Within TM, a neutral Al-on-Y antisite defect (AlY) in tetragonal YCuZnAl2 (space group I4mm) (25-atom cell) (remark: doubtful: the average over energy may be far from the value at the Fermi level itself, and can even change the other way) is found to have a density of electronic states g(E) within roughly 0.4 eV on either side of the Fermi level of 0.370 states/eV per atom.
epsilon-Ti2N was studied in hybrid DFT (HSE06), where its density of electronic states g(E) within roughly 0.4 eV on either side of the Fermi level equals 0.350 states/eV per atom.
Within vdW-DF, orthorhombic CaYRh4Ge4 (space group Cmmm) is found to have a density of electronic states g(E) within roughly 0.4 eV on either side of the Fermi level of 0.463 states/eV per atom.
Within r2SCAN+rVV10, a Ga dopant on a Si site (GaSi) in hexagonal Co3Si (space group P63/mmc) (1 in 6) is found to have a density of electronic states g(E) within roughly 0.4 eV on either side of the Fermi level of 0.923 states/eV per atom, a spin polarization near the Fermi level of -61.32 %, a total spin magnetic moment of the cell of 23.62 Bohr magnetons and a maximum local spin moment of 1.434 Bohr magnetons.
Within hybrid DFT (HSE06), a neutral Si-on-Rh antisite in YRhPtSi2 (space group I-4m2) (25-atom cell) is found to have a density of electronic states g(E) within roughly 0.4 eV on either side of the Fermi level of 0.354 states/eV per atom.
An O dopant on a N site (ON) in tetragonal Ba2RhBiN (space group P4/mmm) (1 in 6) was studied in hybrid DFT (HSE06), where its density of electronic states g(E) within roughly 0.4 eV on either side of the Fermi level equals 0.264 states/eV per atom.
A Ta dopant on a Ti site (TaTi) (next to 8 Fe) in orthorhombic Ti4Fe3Ni (space group Pmmm) (1 in 16) was studied in DFT (r2SCAN), where its density of electronic states g(E) within roughly 0.4 eV on either side of the Fermi level equals 0.755 states/eV per atom.
Within GFN1-xTB (tight binding), hexagonal TaNbW2S8 (space group P-6m2) is found to have a density of electronic states g(E) within roughly 0.4 eV on either side of the Fermi level of 0.485 states/eV per atom.
Within DFT-PBEsol, Fe substituting for Rh (14-fold site) in Mg5Rh4Bi (space group P4/mmm) (1 in 16) is found to have a density of electronic states g(E) within roughly 0.4 eV on either side of the Fermi level of 0.507 states/eV per atom, a spin polarization near the Fermi level of -16.04 %, a total spin magnetic moment of the cell of 3.862 Bohr magnetons and a maximum local spin moment of 2.986 Bohr magnetons.
Zn substituting for Ni in LaNi2Al5 (space group Immm) (1 in 8) was studied in DFT (r2SCAN), where its density of electronic states g(E) within roughly 0.4 eV on either side of the Fermi level equals 0.313 states/eV per atom.
Within DFT-PBEsol, a Ti dopant on an Al site (TiAl) in NiAl2O4 spinel (1 in 8) is found to have a density of electronic states g(E) within roughly 0.4 eV on either side of the Fermi level of 0.444 states/eV per atom, a spin polarization near the Fermi level of -99.91 %, a total spin magnetic moment of the cell of 7 Bohr magnetons and a maximum local spin moment of 1.447 Bohr magnetons.
Au substituting for Pd in Co3PdNi4 (space group Pmm2) (1 in 4) was studied in DFT-PBEsol, where its density of electronic states g(E) within roughly 0.4 eV on either side of the Fermi level equals 1.201 states/eV per atom, its spin polarization near the Fermi level equals -65.50 %, its total spin magnetic moment of the cell equals 31.44 Bohr magnetons and its maximum local spin moment equals 1.790 Bohr magnetons.